Computed values

a Si vacancy near the interface of SiO2 on 4H-SiC(11-20), 0.7 Å into the 4H-SiC from interface 2, at a site bonded to 3 C + 1 O by r2SCAN (remark: one site in one model; a metastable level in HSE06; the defect moves or rebonds away from this site; includes a wider rearrangement of the stack; its rebonding leaves an atom further out short of a bond; a broken-symmetry spin state; the same calculation in HSE06 missed its lab check) -> +1/0 trap level above the valence band edge of 4H-SiC 2.21 eV, 0/-1 trap level above the valence band edge of 4H-SiC 1.28 eV